Simulation summary

In5GaP2Sb4 in Cm was studied in DFT-HSE06, where its theoretical E_g equals 0.17 eV.

Within DFT-HSE06, P substituting for N in Nb8CN4 in P4/mmm (25% P) is found to have a mean density of states in a window of roughly ±0.4 eV centred on E_F of 0.425 states/eV per atom.